When K on Si's site in HfSiO4 in I41/amd is calculated with HSE06, the distance from the K atom to its nearest neighbour, O (charge 0) is 2.27 Å, the displacement of the K atom from the lattice site (charge 0) is 1.45 Å, the distance from the K atom to its nearest neighbour, O (charge -1) is 2.27 Å, the displacement of the K atom from the lattice site (charge -1) is 0.93 Å, the distance from the K atom to its nearest neighbour, O (charge -3) is 2.19 Å and the displacement of the K atom from the lattice site (charge -3) is 0.92 Å.

When a potassium atom occupying a hafnium lattice site in HZO in P2$_1$, no. 4 (alloy with an ordered atomic arrangement) is calculated with HSE06, the distance from the K atom to its nearest neighbour, O (charge -3) is 2.29 Å and the displacement of the K atom from the lattice site (charge -3) is 0.10 Å.

When interstitial K in α-quartz GeO2 in P3121 is calculated with r²SCAN (remark: this charge state isn't settled), the distance from the K atom to its nearest neighbour, O (charge 0) is 2.40 Å.

We ran r²SCAN on the potassium interstitial in alpha-tellurium dioxide (remark: this charge state isn't settled) and found that its distance from the K atom to its nearest neighbour, O (charge +1) is 2.39 Å and its distance from the K atom to its nearest neighbour, O (charge 0) is 2.41 Å.

When K on Zn's site in MgZnO2 in Pmc21 (an ordered alloy) is calculated with DD-RSH-CAM, the distance from the K atom to its nearest neighbour, O (charge +1) is 2.38 Å, the displacement of the K atom from the lattice site (charge +1) is 0.15 Å, the distance from the K atom to its nearest neighbour, O (charge 0) is 2.38 Å, the displacement of the K atom from the lattice site (charge 0) is 0.14 Å, the distance from the K atom to its nearest neighbour, O (charge -1) is 2.39 Å and the displacement of the K atom from the lattice site (charge -1) is 0.02 Å.